Simulation summary

[HSE06 on r2SCAN geometries] amorphous InGaZnO4 of low density (5.24 g/cm³), O atom (bonded to 2 In and 2 Zn at 1.98 to 2.19 Å), defect-free, quenched sample 5 (remark: such values missed their lab check; a learned potential made the glass): C_Q (e²qQ/h) of ¹⁷O = 2.46 MHz